Calculated properties

cubic CuPtZr6 (No. 200); WC; density of states within about 0.2 eV of the Fermi level 1.290 states/eV per atom